First-principles data

the aqueous cleavage of the Si-C bond of Si(OH)F2-CH3 (a cluster model of a low-k organosilicate) by two HF, 3 further explicit waters, etchant at 1 mol/L, its parts already together, associative path / ωB97M-V/SMD//B3LYP-D4 (remark: this method missed its lab check) / Gibbs free energy of the reactant complex relative to the separated reactants at 25 °C: 30.6 kJ mol⁻¹ / free energy ΔG of the reaction intermediate referenced to infinitely separated reactants (adduct, 25 °C): 43.1 kJ mol⁻¹ / ΔG‡ of TS2 for Si–C cleavage with 3 H transfers at 25 °C, measured from the separated reactants: 136.9 kJ mol⁻¹ / Gibbs free energy of the product complex relative to the separated reactants at 25 °C: -90.6 kJ mol⁻¹
breaking of the Si-O bond in a cluster model of SiO<sub>2</sub>, SiF<sub>3</sub>-OSi(OH)<sub>3</sub>, on reaction with OH⁻ in the aqueous phase, 6 added explicit waters, c(etchant) = 1 mol/L, along the associative path / LC-ωPBE-D3(BJ)/SMD//B3LYP-D4 (remark: this method missed its lab check) / Gibbs free energy of the reactant complex relative to the separated reactants at 25 °C: -27.1 kJ mol⁻¹ / Gibbs energy of activation Δ‡G for TS1 measured from the isolated reactants (formation of the Si-O bond, 25 °C): -25.4 kJ mol⁻¹ / free energy of intermediate 1 (adduct) at 25 °C with respect to the separated reactants: -42.9 kJ mol⁻¹ / ΔG(TS2, 2 H transfers) vs. separated reactants at 25 °C: -42.4 kJ mol⁻¹ / Gibbs free energy change from the separated reactants to the second intermediate, an adduct, at 25 °C: -88.1 kJ mol⁻¹ / free energy of the Si–O bond-forming transition state TS3 relative to the isolated reactants at 25 °C: -58.8 kJ mol⁻¹
the aqueous cleavage of the Sc-O bond of Sc(OH)F(H2O)-OSc(OH)2(H2O) (a cluster model of Sc2O3) by water, 3 further explicit waters, in pure water, hydrolysis / ωB97M-V/SMD//B3LYP-D4 (remark: this method missed its lab check; includes the metal's uptake of water; the metal may hold too few waters; forms with a further bridge, which can be much lower, were left out) / Gibbs free energy of the reactant complex relative to the separated reactants at 25 °C: -86.1 kJ mol⁻¹ / ΔG‡ (Sc–O cleavage, 25 °C, vs. separated reactants): -42.3 kJ mol⁻¹ / Gibbs free energy of the product complex relative to the separated reactants at 25 °C: -56.0 kJ mol⁻¹
aqueous cleavage of the Si-O bond of Si(CH<sub>2</sub>CH<sub>2</sub>CF<sub>3</sub>)(CH<sub>3</sub>)<sub>2</sub>-OSiH<sub>3</sub> (a cluster model of a silylated oxide or low-k film) by water, associative route in pure H₂O, 3 explicit waters in addition to the reactants / ωB97M-V/SMD//B3LYP-D4 (remark: this method missed its lab check) / Gibbs free energy of the reactant complex relative to the separated reactants at 25 °C: 24.4 kJ mol⁻¹ / Gibbs energy of activation Δ‡G for TS1 measured from the isolated reactants (formation of the Si-O bond, 25 °C): 146.1 kJ mol⁻¹ / free energy ΔG of the reaction intermediate referenced to infinitely separated reactants (adduct, 25 °C): 136.3 kJ mol⁻¹ / free-energy change from the separated reactants to the second transition state (Si–O bond scission accompanied by hydrogen transfer) at 25 °C: 145.7 kJ mol⁻¹ / Gibbs free energy of the product complex relative to the separated reactants at 25 °C: 31.0 kJ mol⁻¹
breaking of the In-N bond in a cluster model of InN, InCl<sub>2</sub>(H<sub>2</sub>O)-NHIn(OH)<sub>2</sub>(H<sub>2</sub>O), on reaction with OH⁻ in the aqueous phase, extra explicit H2O: 3, etchant: 1 mol/L, reaction type: hydrolysis / ωB97M-V/C-PCM//B3LYP-D4 (remark: this method missed its lab check; includes the metal's uptake of water; the metal may hold too few waters; forms with a further bridge, which can be much lower, were left out) / Gibbs free energy of the reactant complex relative to the separated reactants at 25 °C: -106.4 kJ mol⁻¹ / ΔG‡ (In–N cleavage, 25 °C, vs. separated reactants): -47.3 kJ mol⁻¹ / Gibbs free energy of the product complex relative to the separated reactants at 25 °C: -111.1 kJ mol⁻¹
attack of the F⁻ ion on Si(SiH<sub>3</sub>)<sub>3</sub>–Br (a cluster mimicking halogen-etched silicon) with Si–Br bond cleavage under aqueous conditions, 6 added explicit waters, c(etchant) = 1 mol/L, along the associative path / ωB97M-V/C-PCM//B3LYP-D4 (remark: this method missed its lab check) / Gibbs free energy of the reactant complex relative to the separated reactants at 25 °C: 25.2 kJ mol⁻¹ / free energy ΔG of the reaction intermediate referenced to infinitely separated reactants (adduct, 25 °C): -42.5 kJ mol⁻¹ / Gibbs free energy of the product complex relative to the separated reactants at 25 °C: -57.6 kJ mol⁻¹
the aqueous cleavage of the Ti-N bond of Ti(OOH)(OH)2-NHTi(OH)3 (a cluster model of titanium nitride in peroxide) by HF2⁻, 3 further explicit waters, etchant at 1 mol/L, a path on which the metal first binds the new group / ωB97M-V/C-PCM//B3LYP-D4 (remark: this method missed its lab check; includes the metal's uptake of water; the metal may hold too few waters; forms with a further bridge, which can be much lower, were left out) / Gibbs free energy of the reactant complex relative to the separated reactants at 25 °C: -17.7 kJ mol⁻¹ / Gibbs energy of activation Δ‡G for TS1 measured from the isolated reactants (formation of the Ti-F bond, 25 °C): -14.4 kJ mol⁻¹ / free energy at 25 °C of the intermediate with the bond unbroken and a new non-aqua ligand on the metal centre, relative to the isolated reactants: -55.0 kJ mol⁻¹ / Gibbs free energy of the product complex relative to the separated reactants at 25 °C: -123.9 kJ mol⁻¹
the aqueous cleavage of the Si-O bond of Si(OH)2F-OH by H3PO4 with H3O⁺, 3 further explicit waters, etchant at 1 mol/L, its parts already together, associative path / r2SCAN-D4/SMD//B3LYP-D4 (remark: this method missed its lab check) / Gibbs free energy of the reactant complex relative to the separated reactants at 25 °C: 17.2 kJ mol⁻¹ / Gibbs energy of activation Δ‡G for TS1 measured from the isolated reactants (formation of the Si-O bond, 25 °C): 46.7 kJ mol⁻¹ / free energy of intermediate 1 (adduct) at 25 °C with respect to the separated reactants: 29.5 kJ mol⁻¹ / Gibbs free energy of the second transition state (H transfer) relative to the separated reactants at 25 °C: 37.2 kJ mol⁻¹ / Gibbs free energy change from the separated reactants to the second intermediate, an adduct, at 25 °C: 29.5 kJ mol⁻¹ / G<sub>rel</sub> of the 3rd intermediate (adduct, T = 25 °C, zero at isolated reactants): 25.5 kJ mol⁻¹